* titanium selenide Ti$_{2}$Se$_{3}$ in R-3c, rhombohedral, (11-20) surface, 12.5 Å film: DFT (PBEsol) work function 4.76 eV
* PdSn intermetallic, slab cut parallel to the (110) plane, about 10 Å thick, with Ge for the outermost Sn: HISS work function 4.45 eV
* CoAg$_{2}$Al$_{2}$ intermetallic in I4mm, tetragonal, (110) surface, 14.6 Å film: optB88-vdW (remark: doubtful) work function 4.56 eV
* MoRh$_{3}$Zn$_{2}$ intermetallic in P4/mmm, tetragonal, (110) surface, 6.0 Å film: DFT (PBEsol) work function 4.81 eV
* YHf$_{4}$Ru$_{5}$ intermetallic in P4/mmm, tetragonal, (110) surface, 9.1 Å film: r2SCAN+SOC work function 4.23 eV
* niobium vanadium carbide Nb$_{4}$V$_{2}$C$_{3}$ in P31m, trigonal, (10-10) surface, 4.6 Å film: DFT (PBEsol) work function 3.53 eV
* Ir4Al, (100) film, about 9 Å thick ({310} on the underlying cubic axes), with Cu for the outermost Ir: DFT (PBEsol) work function 4.84 eV
* Sc$_{3}$CP in Cmcm, orthorhombic, (110) surface, 13.3 Å film: optPBE-vdW work function 3.59 eV
* tungsten phosphide W$_{2}$P$_{3}$ in C2/m, monoclinic, (001) surface, 7.6 Å film: r2SCAN+D3(BJ)-ATM+SOC work function 4.73 eV
* tungsten molybdenum germanide WMo$_{2}$Ge$_{6}$ in Immm, orthorhombic, (010) surface, 4.1 Å film: HSE06 hybrid DFT work function 4.54 eV
* CuClI in P-1, triclinic, (100) surface, 8.1 Å film: HISS work function 7.05 eV
* lead telluride Pb$_{8}$Te in I4/mmm, tetragonal, (001) surface, 7.5 Å film: r2SCAN meta-GGA work function 3.85 eV
* NiAl$_{4}$ intermetallic in I4/mmm, tetragonal, (110) surface, 5.9 Å film: HSE06 hybrid DFT work function 4.51 eV
* SrMgAu intermetallic in Pnma, orthorhombic, (001) surface, 4.5 Å film: r2SCAN meta-GGA (remark: doubtful) work function 2.41 eV
* Mg$_{2}$Pd$_{4}$Sn$_{3}$ intermetallic, slab cut parallel to the (001) plane, about 9 Å thick ({0001} on the underlying hexagonal axes): HSE06 hybrid DFT work function 4.75 eV
* Nb$_{5}$Mo$_{4}$ intermetallic in I4/mmm, tetragonal, (110) surface, 13.6 Å film: HSE03 work function 4.57 eV
* tungsten molybdenum chromium nitride W$_{2}$MoCrN$_{4}$ in P-6m2, hexagonal, (11-20) surface, 4.2 Å film: DFT (PBEsol) work function 4.20 eV
* Hf$_{3}$RhCo$_{2}$Al$_{3}$ intermetallic in P-62m, hexagonal, (10-10) surface, 5.9 Å film: DFT-LDA work function 3.88 eV
* TaAu5, (10-10) film, about 13 Å thick ({11-20} on the underlying hexagonal axes), with Hg for the outermost Au: DFT-LDA work function 4.74 eV
* dysprosium oxide fluoride (DyOF) in R-3m, rhombohedral, (0001) surface, 12.6 Å film: DFT (PBEsol) work function 4.54 eV
* Hf$_{2}$Zn$_{2}$Ga intermetallic in Cmmm, orthorhombic, (110) surface, 12.0 Å film: r2SCAN meta-GGA work function 3.78 eV
* Hf2NiC in Cmcm, (001) surface, 10.1 Å film: BLYP work function 2.88 eV
* ZrTi$_{4}$ intermetallic in I4/m, tetragonal, (110) surface, 13.9 Å film: optB88-vdW work function 2.84 eV
* Hf$_{2}$CSe in R3m, rhombohedral, (11-20) surface, 10.1 Å film: vdW-DF3-opt2 work function 4.13 eV
* ZrCu3 in P63/mmc, (0001) surface, 8.4 Å film: HISS work function 4.11 eV
* samarium thallium sulfide SmTlS$_{2}$ in R-3m, rhombohedral, (11-20) surface, 4.1 Å film: DFT (PBEsol) work function 4.66 eV
* platinum palladium boride Pt$_{2}$PdB in Cmcm, orthorhombic, (100) surface, 8.4 Å film: HSE06 hybrid DFT (remark: doubtful: the cell, or its vacuum, may be too small for this result) work function 5.16 eV
* TiCoGa$_{2}$ intermetallic, slab cut parallel to the (001) plane, about 9 Å thick (on the ordered crystal's own axes): DFT-LDA work function 4.52 eV
* strontium calcium indium nitride Sr$_{2}$Ca$_{2}$In$_{2}$N in I4$_{1}$/amd, tetragonal, (110) surface, 5.5 Å film: r2SCAN meta-GGA work function 2.76 eV
* Ni$_{3}$AuSn$_{6}$ intermetallic in R-3m, rhombohedral, (11-20) surface, 8.5 Å film: HSE06 hybrid DFT work function 4.57 eV
* vanadium gallium carbide V$_{6}$Ga$_{2}$C in I4/mmm, tetragonal, (101) surface, 17.6 Å film: r2SCAN+SOC work function 4.34 eV
* plutonium germanide PuGe$_{3}$ in Pm-3m, cubic, (111) surface, 9.7 Å film: r2SCAN meta-GGA (remark: not the ground state) work function 3.84 eV